Computed values

According to DFT (r2SCAN), Ni$_{5}$Ir$_{10}$Au$_{3}$ (space group P4/mmm) has an enthalpy of formation of 0.0 eV atom⁻¹. According to DFT (r2SCAN), the (112) surface of LuIr2Ge2 (space group P4/nmm) has a work function φ of 4.4 eV. According to DFT (r2SCAN), Y$_{4}$C$_{3}$ (space group I$\bar{4}$3d) has a V/N of 17 Å3/atom. According to r²SCAN+rVV10, TaS (space group P4/nmm) has a magnetic moment of 0.0 Bohr magnetons per atom. According to DFT (r2SCAN), Fe$_{5}$Pd (space group Cmmm) has a crystallographic density D$_{x}$ of 8.52 g/cm³, a formation energy with respect to competing phases of 29 meV atom⁻¹, a cohesive energy of 4.59 eV atom⁻¹ and a density of states at the Fermi level of 0.58 per eV per atom. At the hybrid DFT (HSE06) level, KGdO$_{2}$ (space group R$\bar{3}$m) shows a calculated VBM–CBM gap of 5.3 eV. At the DFT (r2SCAN) level, chalcopyrite BeSiP$_{2}$ shows an enthalpy of formation of -0.4 eV atom⁻¹. At the DFT (r2SCAN) level, LiGaAl$_{2}$O$_{2}$N$_{2}$ (space group Pmc2$_{1}$) (remark: no self-trapped carrier was found) shows a self-trapping energy for holes of 0.00 eV. At the hybrid DFT (HSE06) level, MgIn$_{2}$N$_{2}$ (space group P6$_{3}$/mmc) shows a calculated VBM–CBM gap of 1.1 eV. According to DFT (r2SCAN), NaCaTa$_{2}$N$_{4}$(0001) (space group R$\bar{3}$m) (remark: on (0001), next to N and Na) has an energy barrier for dissociating gaseous H$_{2}$ on the surface (r²SCAN) of 0.25 eV, a r2SCAN transition-state energy for H$_{2}$ dissociation of 0.25 eV and a final-state energy for H$_{2}$ dissociation onto adjacent sites (r2SCAN) of -0.33 eV. At the r²SCAN+rVV10 level, LiIr$_{4}$Al$_{3}$ (space group I4/mmm) shows an enthalpy of formation of -0.9 eV atom⁻¹. According to DFT (r2SCAN), Zr$_{2}$TlB$_{3}$ (space group P$\bar{3}$m1) has a maximum local moment m$_{max}$ of 0.11 μ_B, a saturation magnetization of 0.05 T, an absolute spin polarisation at the Fermi level of 24 % and an energy change from FM to the most stable non-FM ordering of 7 meV per magnetic atom. At the DFT (r2SCAN) level, K$_{2}$Ba$_{10}$Sb(BO$_{3}$)$_{6}$I (space group I4/mcm) shows an enthalpy of formation of -2.8 eV atom⁻¹. At the DFT (r2SCAN) level, HfMo$_{2}$O$_{6}$(1 1 $\bar{1}$) (space group P2$_{1}$/c) shows a CH$_{4}$ adsorption energy ΔE$_{ads}$ in the molecular state from r2SCAN of -0.47 eV. According to DFT (r2SCAN), SrCa2Ni3Ir3 (space group C2) has a crystallographic density D$_{x}$ of 10.09 g/cm³, a cohesive energy of 4.91 eV atom⁻¹ and a density of states at the Fermi level of 0.579 per eV per atom. According to DFT (r2SCAN), TiVN (space group I$\bar{4}$m2) has a maximum local moment m$_{max}$ of 0.79 μ_B, a saturation magnetization of 0.08 T, an absolute spin polarisation at the Fermi level of 12 % and an energy change from FM to the most stable non-FM ordering of -11 meV per magnetic atom.